formula; case; method; remark; initial-state O 1s binding-energy shift (relative to its element's mean in the defect-free film) [eV]; initial-state O 1s binding-energy shift (relative to the same atom without the defect) [eV]
amorphous Ga-Zn-O with Ga:Zn = 2:1; "O atom (bonded to 2 Ga and 1 Zn; to 2 Ga without the defect; 3.38 Å from the defect) at an O vacancy (charge +2; the missing O was bonded to 2 Ga and 1 Zn; nearest metals Ga at 2.0 Å, Ga at 2.4 Å, Zn at 2.9 Å, Ga at 3.0 Å and Zn at 3.7 Å)"; r²SCAN; "not checked against measurements; a learned potential made the glass; includes a lasting rearrangement of the glass; without the cell's charged background, about 0.2 eV higher per unit of positive charge; with the core hole its sign may differ"; 0.20; 0.86
amorphous In-Zn-O with In:Zn = 2:1; "O atom (bonded to 2 In and 2 Zn; 3.02 Å from the defect) at an O vacancy (charge +2; the missing O was bonded to 3 In; nearest metals In at 2.0 Å, In at 2.3 Å, Zn at 3.3 Å, In at 3.3 Å and In at 3.6 Å)"; r²SCAN; "not checked against measurements; a learned potential made the glass; the structure isn't a minimum in HSE06; includes a lasting rearrangement of the glass; without the cell's charged background, about 0.2 eV higher per unit of positive charge; with the core hole its sign may differ"; 0.17; 0.00
amorphous mixed oxide of indium, gallium and zinc in the atomic proportions 4:1:1; "O atom (bonded to 3 In; 2.88 Å from the defect) at interstitial H (charge -1; as H on metal; nearest metals In at 1.8 Å, In at 3.1 Å, In at 3.4 Å, In at 3.5 Å and In at 3.5 Å)"; r²SCAN; "not checked against measurements; a learned potential made the glass; usually not the lowest form at this charge; without the cell's charged background, about 0.2 eV higher per unit of positive charge; with the core hole its sign may differ"; -0.62; -0.11
amorphous mixed oxide of indium, gallium and zinc in the atomic proportions 10:1:1; "O atom (bonded to 2 In and 1 Ga; 3.21 Å from the defect) at an O vacancy with one H 2.3 Å away (charge -1; as H on metal; the missing O was bonded to 3 In; the metals nearest to the vacant site are In at 1.5 Å, In at 1.9 Å, In at 2.3 Å, In at 3.1 Å and In at 3.5 Å)"; r²SCAN; "not checked against measurements; a learned potential made the glass; it may ionize in a larger cell; metals trap two of the electrons, and in HSE06 such forms are almost never as stable as charge +1; without the cell's charged background, about 0.2 eV higher per unit of positive charge; with the core hole its sign may differ"; -0.15; -0.30